Computed values

1. *MoO₂Br₂ + *B → *MoO₂Br + *BBr on Mo(321): rev-vdW-DF2 (remark: this method missed its lab check; the saddle has no imaginary mode on a rigid slab; close to its periodic image, so may depend on the cell's size; the barrier may be too low, as DFT didn't follow the whole path) energy barrier measured from the isolated adsorbed reactants 1.43 eV
2. *H₂O + *Cl → *HCl + *OH on the mixed Ni/Si-terminated NiSi(111) surface: r2SCAN+rVV10//rev-vdW-DF2 (remark: the same calculation in rev-vdW-DF2 missed its lab check; the top lies below the separated reactants or products) energy barrier measured from the isolated adsorbed reactants 0.59 eV